Task: estimate the PET-OMat-S (machine-learned potential) result for Co₈Fe₂NbW (P4̄m2) (1/1 superlattice).
Answer: K0 171 GPa